Computed values

[r2SCAN on r2SCAN+rVV10 geometries] CH3-terminated amorphous SiO2 (4.1 Si-CH3 nm⁻²), C atom (in C5H8O2; bonded to O and 3 C; C-O 1.42 Å, C-C 1.49 to 1.52 Å) of reacted acetylacetone (enol) (turned into C6H11O2 (with CH3 from the slab, on Si)), adsorbate coverage of 0.69 per nm² (remark: one small patch, and a learned potential made the glass; other products may be lower): Bader charge of C (ground state) = 0.45 e, Bader charge of C (with the core hole, counting its charge) = -0.54 e, adsorbate's gain of Bader electrons with the core hole (which overstates the charge transfer) = 0.26
[LAK on r2SCAN geometries] amorphous InGaZnO4 quenched at 270 K/ps, O atom (bonded to 2 In and 2 Zn; 3.94 Å from the defect) at interstitial H (charge +1; as a hydroxyl; nearest metals Ga at 2.4 Å, Zn at 2.4 Å, Zn at 2.6 Å, Zn at 2.9 Å and Zn at 3.2 Å) (remark: such values missed their lab check; a learned potential made the glass): quadrupole coupling C_Q of ¹⁷O = 3.03 MHz